{"compound": "one La interstitial in hydrogenated amorphous silicon carbide, a-SiC:H, at 42% H", "system": "q = +3, midgap Fermi level, mean over the most stable site in each supercell", "method": "PBEsol on r2SCAN geometries", "remark": "not checked against measurements; the glass is a bond-switching model", "formation energy in the La-rich limit (bulk La reference) [eV]": 2.83, "solution energy relative to a free La atom [eV]": -1.91}
{"compound": "added Sc atom in a-Si3N4", "system": "q = +3, midgap Fermi level, mean over the most stable site in each supercell", "method": "r2SCAN meta-GGA", "remark": "not checked against measurements; a learned potential made the glass; the guest binds to a flaw of the glass in some cells; the glass settled further in some cells", "formation energy in the Sc-rich limit (bulk Sc reference) [eV]": -0.33, "solution energy relative to a free Sc atom [eV]": -4.34}
{"compound": "CuAl2", "space_group": "No. 140", "system": "one F atom captured by the Al monovacancy, F coordinated by 2 Al, vacancy formation energy included, F referenced to gas-phase F2 and removed Al to elemental Al", "method": "RPBE on rescaled r2SCAN geometries", "remark": "not checked against measurements", "solution energy without ZPE correction [eV]": -1.99, "zero-point-corrected dissolution energy (zero-point term from r²SCAN) [eV]": -1.97}
{"compound": "Si36O75H6 model of amorphous SiO2 with a 1:6 OH-to-Si ratio", "system": "one N2 molecule, guest in the most stable position of one cell, its centre 3.23 Å from the nearest atom of the empty glass, nearest guest–host pair N–O at 3.16 Å", "method": "PBE0-D3(BJ) on r2SCAN+rVV10 geometries", "remark": "not checked against measurements; the glass is a bond-switching model", "E_sol (vs. free gas, < 0 if bound) [eV]": -0.32}
{"compound": "Ni3Al", "space_group": "No. 221", "system": "one Cl atom captured by the Al monovacancy, Cl neighboring 12 Ni, incl. Al vacancy formation, μ_Cl from Cl2(g), μ_Al from pure Al", "method": "PBEsol on rescaled r2SCAN geometries", "remark": "not checked against measurements; run without spin, though r2SCAN would give the crystal moments", "solution energy without ZPE correction [eV]": 3.85, "zero-point-corrected dissolution energy (zero-point term from r²SCAN) [eV]": 3.86}
{"compound": "ZrN", "space_group": "Fm-3m", "system": "Ta on Zr's site, rich limits set by the pure elements or spontaneous vacancies, ignoring other compounds", "method": "r2SCAN meta-GGA", "remark": "not checked against measurements", "solution energy of Ta under Zr-rich conditions, relative to bulk Ta [eV]": 1.52, "solution energy of Ta under N-rich conditions, relative to bulk Ta [eV]": -0.69}
{"compound": "interstitial Ru in organosilicate glass (SiCOH) with a CH3/Si ratio of 2/3", "system": "q = -1, midgap Fermi level, mean over the most stable site in each supercell", "method": "PBEsol on r2SCAN geometries", "remark": "not checked against measurements; the glass is a bond-switching model", "formation energy in the Ru-rich limit (bulk Ru reference) [eV]": 6.11, "solution energy relative to a free Ru atom [eV]": -1.66}
{"compound": "glassy ZrO2", "system": "one He atom, guest in the most stable position of one cell, its centre 2.34 Å from the nearest atom of the empty glass, nearest guest–host pair He–O at 2.43 Å", "method": "PBE0-D3(BJ) on r2SCAN+rVV10 geometries", "remark": "not checked against measurements; a learned potential made the glass", "E_sol (vs. free gas, < 0 if bound) [eV]": 0.20}